According to PBEsol, TiSiC$_{2}$ [P6$_{3}$mc, no. 186] (-4.5% equibiaxial strain in (10-10), other strain components zero) has an energy relative to the unstrained structure of 67.35 meV per atom and an avg. in-plane stress (+ = tension) of -22.25 GPa.
According to SCAN+rVV10, ZnRh$_{2}$Ta [I4/mmm, no. 139] has an E$_{form}$ of -0.7 eV/atom.